With r2SCAN, we obtain for Tb₂Te₄O₁₁ (space group C2/c) a nearest neighbours (Te–O) of 1.84 Å and a nearest neighbours (Tb–O) of 2.27 Å.
Calculations on PuPaO₄ (space group R3̄m) with r2SCAN+U yield a nearest neighbours (Pa–O) of 2.18 Å and a nearest neighbours (Pu–O) of 2.44 Å.
With r2SCAN, we obtain for Ba₇Ge₆ (space group Pnma) a nearest neighbours (Ge–Ge) of 2.51 Å and a nearest neighbours (Ba–Ge) of 3.28 Å.
Calculations on ordered NaI₀.₂₅Cl₀.₇₅ (space group P2/c) with r2SCAN+rVV10 yield a nearest neighbours (Na–Cl) of 2.73 Å and a nearest neighbours (Na–I) of 3.03 Å.
With r2SCAN+rVV10, we obtain for C₈H₁₄S₄ (space group P1̄) a nearest neighbours (C–H) of 1.09 Å, a nearest neighbours (C–C) of 1.51 Å and a nearest neighbours (C–S) of 1.81 Å.
With r2SCAN+rVV10, we obtain for SnMnAg₂Se₄ (space group Pmn2₁) a nearest neighbours (Mn–Se) of 2.50 Å, a nearest neighbours (Sn–Se) of 2.54 Å and a nearest neighbours (Ag–Se) of 2.60 Å.
Calculations on InLa₂ (space group P6̄m2) with r2SCAN yield a nearest neighbours (La–La) of 3.23 Å and a nearest neighbours (La–In) of 3.29 Å.
With r2SCAN, we obtain for CdLiCsO₂ (space group C2/m) a nearest neighbours (Li–O) of 1.97 Å, a nearest neighbours (Cd–O) of 2.18 Å and a nearest neighbours (Cs–O) of 2.99 Å.